First-principles data

formula & case & method & remark & mean length of the stretching bonds [Å] \\
\hline
amorphous InGaZnO$_4$ with 6.9 OH/nm² & band of the antisymmetric C-H stretch of CH3 bonded to Si (the lower in wavenumber of 2 such; one mode per cell) at the reacting site after the step O-H* + O-SiMe2(NMe2)* → (O)2SiMe2* + HNMe2 (earlier: SiMe2(NMe2)2 binds at O-H and loses NMe2 as HNMe2), cell area 1.2 nm² & rev-vdW-DF2 & one small patch, and a learned potential made the glass; the product may have lower forms & 1.106 \\
Q³ α-cristobalite SiO$_2$(101) surface (4.9 SiOH nm⁻²) & band of the antisymmetric N-C stretch of CH3 bonded to N (mixed with the rock of CH3 bonded to N; one mode per cell) at the reacting site before the step O-Hf(C5H5)(NMe2)(OH)* + H2O → O-Hf(C5H5)(OH)2* + HNMe2 (earlier: HfCp(NMe2)3 binds at O-H and loses NMe2 as HNMe2, then H2O replaces the grafted group's NMe2 with OH, releasing HNMe2), cell area 1.6 nm² & PBEsol & - & 1.453 \\